First-principles data

WSnS$_{4}$ (#8), on the lattice of WSnSe4
functional: HSE06
calculated VBM–CBM gap: 0.00 eV

Al4SiO8 (C2/m)
functional: HSE06
calculated min. direct gap: 6.719 eV
experimental value: Al4SiO8 (mullite, Pbam): band gap = 7.7 eV (single crystal, electron energy loss)

MgCd$_{2}$Zn$_{3}$Te$_{6}$ (#25)
functional: r²SCAN
directional harmonic mean hole mass ⟨1/m$_{h}$*⟩⁻¹: 0.281 m₀

BaSrPbF$_{6}$ (#44), +1% uniaxial strain along [100]
functional: PBEsol
volume per atom: 17.5 A^3/atom

InCu2SnBi (C2/m)
functional: MACE-MPA-0 (machine-learned potential)
formation energy from the elements: 0.07 eV atom⁻¹

HgB$_{2}$C$_{8}$N$_{8}$ (#164), on the lattice of ZnB2C8N8
functional: rev-vdW-DF2
elastic tensor component C$_{33}$: 48.91 GPa
elastic tensor component C$_{44}$: 9.16 GPa
Poisson's ratio (Hill): 0.416

C$_{7}$H$_{5}$As (#7)
functional: LDA
m$_{e}$*: 2.30 m₀

Fe$_{3}$Pt (#71)
functional: mBEEF
remark: doubtful: it includes the strain energy of another functional's geometry
formation energy from the elements: -0.23 eV atom⁻¹

La$_{4}$Pt$_{3}$Au (#25)
functional: BEEF-vdW
volume per atom: 26.7 A^3/atom

ZrPd$_{2}$PtSi$_{4}$ (#6)
functional: HSE06
calculated VBM–CBM gap: 0.00 eV

C3H3IO2 (Cmce), at 2 GPa
functional: rVV10
calculated min. direct gap: 2.217 eV

V$_{2}$MoS$_{6}$ (#2)
functional: HSE06
net spin moment: 0.21 Bohr magnetons per atom